Computed values

Pb$_{12}$O$_{17}$ (space group P2/m)
functional: r2SCAN
volume: 17.7 Å³ per atom

Ba$_{2}$Sr$_{2}$HfZr$_{3}$O$_{12}$ (space group Pc)
functional: r2SCAN
magnetic moment: 0.00 μB per atom

Gd$_{3}$Al$_{4}$SiO$_{11}$N (space group F222)
functional: HSE06
computed band gap: 3.84 eV

Sc$_{3}$Hf$_{2}$N$_{4}$(201) slab (space group C2/m)
functional: r2SCAN
work function: 3.08 eV